Computed values

We ran optPBE-vdW on the Al12Co (001) surface [Im-3] (7.4 Å film) and found that its calculated bandgap energy is 0.0 eV.